DFT results

With LDA, we obtain for tetragonal FeRh3Al2 (P4/mmm) (-2.4% biaxial strain in the (001) plane, other dimensions held) (remark: doubtful: differences from other cells or methods may come from unequal k-meshes, smearings or other settings) a MAE (positive for easy axis) of 0.017 meV per atom and a MAE density (easy axis if positive) of 0.217 MJ/m³. Calculations on Mg6MnO8 (Fm-3m) with PBEsol yield a MAE (positive for easy axis) of 0.000 meV per atom, a MAE density (easy axis if positive) of 0.000 MJ/m³, a ν (Hill average) of 0.207, a longitudinal sound speed in the polycrystalline material of 8.837 km s⁻¹, a transverse acoustic velocity v_T in polycrystalline form of 5.372 km s⁻¹ and a Debye temperature Θ_D from the average sound velocity of 827.0 K.